{"compound": "Fe₃Sr₂O₃Se₂", "space_group": "Pbam", "system": "Se-site Sb (Sb_Se), 1 in 8", "method": "DFT (r2SCAN)", "electronic density of states near the Fermi level (within about 0.4 eV) [states/eV per atom]": 0.254, "spin polarisation in the vicinity of the Fermi level [%]": -54.82, "net spin magnetization integrated over the cell [Bohr magnetons]": 47.84, "largest atomic spin magnetic moment [Bohr magnetons]": 3.496}
{"compound": "CaPt2GaSi", "space_group": "P4/nmm", "system": "(100) surface, 6.2 Å film", "method": "HSE12s", "remark": "doubtful: it includes the strain energy of another functional's geometry", "surface energy [J m-2]": 1.05}
{"compound": "BaZnP2O7", "space_group": "P-1", "system": "Rb substituting for Ba, 1 in 4", "method": "DFT (PBEsol)", "net spin magnetization integrated over the cell [Bohr magnetons]": 0.977, "largest atomic spin magnetic moment [Bohr magnetons]": 0.060}
{"compound": "Nb4Co4SiGe3", "space_group": "P-43m", "method": "HSEsol", "remark": "doubtful", "harmonic average of the effective mass of holes over crystal directions [m_0]": 0.576}